Within HSE06-D3(BJ) on r2SCAN+rVV10 geometries, one HCl molecule on free-standing monolayer h-BN with a triangular 16-atom hole (ten B and six N) whose 12 rim atoms are replaced by O (the two faces of the relaxed defect are inequivalent, one labelled upper) (remark: r2SCAN+rVV10 missed its lab check on the few such cases measured; partly strain, at r2SCAN+rVV10's lattice constant) is found to have a barrier to pass through the sheet from its physisorption well on the upper side of 0.075 eV.